Calculated properties

DFT (r2SCAN) predicts that LiNbO2 in P6_3/mmc (metal: Li) has a reduction potential vs. Li of 0.49 V, a first-step Li uptake capacity of 610 mAh/g, an oxidative stability limit versus lithium of 2.05 V and a gravimetric capacity from lithium released in the initial oxidation step of 203 mAh/g.